Calculated properties

[r²SCAN with HSE06's shift] amorphous Ge30As20Te37S13 (remark: a learned potential made the glass): index of refraction (n) for 1550 nm light = 3.968
[r²SCAN with HSE06's shift] melt-quenched amorphous germanium-tellurium (46 at.% Ge and 54 at.% Te) (remark: a learned potential made the glass): index of refraction (n) for 1550 nm light = 4.768
[r²SCAN with HSE06's shift] amorphous Si54K30B8Na8 oxide (remark: a learned potential made the glass): calculated Tauc-plot optical bandgap = 5.82 eV, index of refraction (n) for 633 nm light = 1.465
[r²SCAN with HSE06's shift] melt-quenched amorphous Si24.4B13.8O46.3N15.4 (remark: a learned potential made the glass): calculated Tauc-plot optical bandgap = 5.61 eV, index of refraction (n) for 633 nm light = 1.594
[r²SCAN+rVV10] melt-quenched amorphous Si-K-Na-O (cation ratio Si:K:Na = 55:30:15) (remark: a learned potential made the glass): mass density = 2.349 g cm⁻³, Young's modulus E = 43.4 GPa, mean cationic coordination number ⟨CN⟩ = 4.89, mean nearest-neighbour bond distance = 2.227 Å, ΔE_form = -2.75 eV/atom
[r2SCAN] melt-quenched amorphous Zn-Ge-W-Mg-O (cation ratio Zn:Ge:W:Mg = 50:25:20:5) (remark: a learned potential made the glass): static dielectric constant ε_0 = 9.45
[HSE06] melt-quenched amorphous Al-Y-Si-Ti-O (cation ratio Al:Y:Si:Ti = 40.5:36:16.5:7) (remark: a learned potential made the glass): calculated electronic band gap taking tail states into account = 5.00 eV
[r²SCAN+rVV10] amorphous Mg38Si31B19Al12 oxide (remark: a learned potential made the glass): mass density = 2.656 g cm⁻³, Young's modulus E = 85.6 GPa, mean cationic coordination number ⟨CN⟩ = 4.17, mean nearest-neighbour bond distance = 1.788 Å, ΔE_form = -2.93 eV/atom
[r²SCAN with HSE06's shift] melt-quenched amorphous germanium-antimony-sulfur (35 at.% Ge, 15 at.% Sb and 50 at.% S) (remark: a learned potential made the glass): index of refraction (n) for 1550 nm light = 3.014
[r²SCAN with HSE06's shift] melt-quenched amorphous germanium-tellurium-sulfur (28 at.% Ge, 22 at.% Te and 50 at.% S) (remark: a learned potential made the glass): index of refraction (n) for 1550 nm light = 2.494
[r2SCAN] melt-quenched amorphous Si21.7Zr8.9B8.1O36.7N24.5 (remark: a learned potential made the glass): static dielectric constant ε_0 = 8.98
[r2SCAN] melt-quenched amorphous Ba-doped La2O3 (8 cation % Ba) (remark: a learned potential made the glass): static dielectric constant ε_0 = 24.4
[r2SCAN] melt-quenched amorphous silicon-carbon-oxygen-hydrogen (16 at.% Si, 26 at.% C, 10 at.% O and 48 at.% H, ρ = 2.083 g/cm³) (remark: a learned potential made the glass): static dielectric constant ε_0 = 4.89
[r2SCAN] amorphous Co56Zr17B15Fe12 (remark: a learned potential made the glass): mass density = 7.844 g cm⁻³, CN_avg = 12.0, mean nearest-neighbour bond distance = 2.560 Å, ΔE_form = -0.0910 eV/atom
[r²SCAN with HSE06's shift] melt-quenched amorphous Hf-Ta-Y-O (cation ratio Hf:Ta:Y = 49:32:19) (remark: a learned potential made the glass): calculated Tauc-plot optical bandgap = 5.01 eV, index of refraction (n) for 633 nm light = 2.092
[r²SCAN with HSE06's shift] amorphous Hf82Lu18 oxynitride with 50% N (remark: a learned potential made the glass): calculated Tauc-plot optical bandgap = 3.12 eV, index of refraction (n) for 633 nm light = 2.473
[r²SCAN+rVV10] melt-quenched amorphous boron-carbon (45 at.% B and 55 at.% C, ρ = 2.106 g/cm³) (remark: a learned potential made the glass): Young's modulus E = 245 GPa, CN_avg = 3.65, mean nearest-neighbour bond distance = 1.592 Å, ΔE_form = 0.399 eV/atom, pressure (p) = -4.0 GPa
[r2SCAN] melt-quenched amorphous Si-doped Nb2O5 (23 cation % Si) (remark: a learned potential made the glass): static dielectric constant ε_0 = 17.3
[r2SCAN] melt-quenched amorphous Ti-Ba-O (cation ratio Ti:Ba = 55:45) (remark: a learned potential made the glass): static dielectric constant ε_0 = 14.9
[r²SCAN with HSE06's shift] melt-quenched amorphous antimony-tellurium (51 at.% Sb and 49 at.% Te) (remark: a learned potential made the glass; this method failed a lab check: Tauc gap, between like materials): calculated Tauc-plot optical bandgap = 0.545 eV
[r²SCAN+rVV10] amorphous Ge24S50Te26 (remark: a learned potential made the glass): mass density = 3.578 g cm⁻³, Young's modulus E = 15.2 GPa, CN_avg = 2.51, mean nearest-neighbour bond distance = 2.353 Å, ΔE_form = -0.171 eV/atom
[r2SCAN] melt-quenched amorphous IGZO (Zn:In:Ga = 65:25:10) (remark: a learned potential made the glass): static dielectric constant ε_0 = 13.2
[r2SCAN] melt-quenched amorphous W-doped TiO2 (19 cation % W) (remark: a learned potential made the glass): static dielectric constant ε_0 = 24.1
[r2SCAN] melt-quenched amorphous Nb-La-Al-O (cation ratio Nb:La:Al = 50:27:23) (remark: a learned potential made the glass): static dielectric constant ε_0 = 18.0
[r²SCAN with HSE06's shift] melt-quenched amorphous Si24.7Y12.6Al4.6O23.8N34.3 (remark: a learned potential made the glass): calculated Tauc-plot optical bandgap = 4.30 eV, index of refraction (n) for 633 nm light = 1.998
[a learned potential] melt-quenched amorphous Ta-Si-La-O (cation ratio Ta:Si:La = 45:35:20): mass density = 5.518 g cm⁻³, total atom concentration = 67.87 atoms/nm³, mean cationic coordination number = 5.412
[r²SCAN+rVV10] melt-quenched amorphous SiB0.526C2.895N0.842 (ρ = 3.083 g/cm³) (remark: a learned potential made the glass): Young's modulus E = 380 GPa, CN_avg = 3.67, mean nearest-neighbour bond distance = 1.650 Å, ΔE_form = 0.0950 eV/atom, pressure (p) = 12 GPa
[r²SCAN+rVV10] amorphous Ge37Si5Se58 (remark: a learned potential made the glass): mass density = 4.412 g cm⁻³, Young's modulus E = 22.4 GPa, CN_avg = 2.81, mean nearest-neighbour bond distance = 2.426 Å, ΔE_form = -0.200 eV/atom
[r²SCAN+rVV10] amorphous Al46B27Mg14Si13 oxynitride with 6% N (remark: a learned potential made the glass): mass density = 2.739 g cm⁻³, Young's modulus E = 109 GPa, mean cationic coordination number ⟨CN⟩ = 4.12, mean nearest-neighbour bond distance = 1.744 Å, ΔE_form = -2.85 eV/atom
[r2SCAN] amorphous In70Zn16Si14 oxide (remark: a learned potential made the glass): static dielectric constant ε_0 = 13.9
[r²SCAN+D3] melt-quenched amorphous silicon-tellurium (15 at.% Si and 85 at.% Te) (remark: a learned potential made the glass): calculated electronic band gap ignoring tail states = 1.05 eV
[r²SCAN+rVV10] melt-quenched amorphous Al-Si-Ca-O (cation ratio Al:Si:Ca = 72:18:10) (remark: a learned potential made the glass): mass density = 2.963 g cm⁻³, Young's modulus E = 120 GPa, mean cationic coordination number ⟨CN⟩ = 4.63, mean nearest-neighbour bond distance = 1.864 Å, ΔE_form = -3.19 eV/atom